First-principles data

| Formula | Symmetry | Case | Method | Remark | ⁶⁹Ga isotropic hyperfine coupling [MHz] | ⁶⁹Ga anisotropic hyperfine parameter b (A∥ = a + 2b) [MHz] |
|---|---|---|---|---|---|---|
| wurtzite gallium nitride | P6_3mc, #186 | lithium-iron pair (Li(Ga)–Fe(Ga)), charge +1, spin 3, about Cs symmetry, nucleus: Ga with 4 N at 1.93 to 1.96 Å, 3.2 Å from the atom with the most spin, mean of 2 alike, the lower in isotropic coupling's size of 2 such | r2SCAN on HSE06 geometries | may be spin-contaminated; the isotropic part lacks core polarization; in a test radical the isotropic part was over 25% off the all-electron value | -10.6 | 1.01 |